First-principles data

1. ordered Hf0.5Zr0.5O2 in Pc, #7, (Y_Hf + C_O) complex, polar orthorhombic phase, alternating Hf and Zr (001) planes, -1 charge state, 4-fold coordinated O site, C1 symmetry: PBEsol at r2SCAN's lattice bond length C-O (at the defect) 1.550 Å
2. monoclinic ZrO2 in P21/c, C on O's site next to Mg on Zr's site, charge 0, at a 3-fold site of O, C1 symmetry: RPBE at r2SCAN's lattice bond length C-O (at the defect) 1.320 Å